Crystal	System	Functional	Remark	Distance from the Zn atom to its nearest neighbour, O (charge +1) [Å]	Displacement of the Zn atom from the lattice site (charge +1) [Å]	Distance from the Zn atom to its nearest neighbour, O (charge 0) [Å]	Displacement of the Zn atom from the lattice site (charge 0) [Å]	Distance from the Zn atom to its nearest neighbour, O (charge -2) [Å]	Displacement of the Zn atom from the lattice site (charge -2) [Å]
orthorhombic PbZrO3	Zn_Pb, site 4g, CN = 4 (O), d_avg = 2.50 Å	DFT (r2SCAN)	this charge state isn't settled	2.04	0.58	2.05	0.56	2.83	0.36